Calculated properties

Calculations on MgCoO2 (Pmmm) with SevenNet-l3i5 (machine-learned potential) yield a max. Γ phonon freq. (computed cell) of 469.6 cm⁻¹.

With r2SCAN, we obtain for FeS (I-4m2) (remark: doubtful: it relaxed to a cell whose proportions differ from the given one's by over 8%) a max. Γ phonon freq. (computed cell) of 326.3 cm⁻¹ and a maximum atom-resolved spin moment of 3.126 μ_B. Experimentally, FeS (hexagonal) has an ordered moment of 4 μB (for Fe, neutron diffraction).